r2SCAN+rVV10 gives an arsenic dopant on an indium site (As_In) in indium(III) antimonide a nearest-neighbour distance d_NN of As (neighbour: Sb), charge +2 of 2.74 Å and an off-center displacement of As (charge state +2) of 0.00 Å.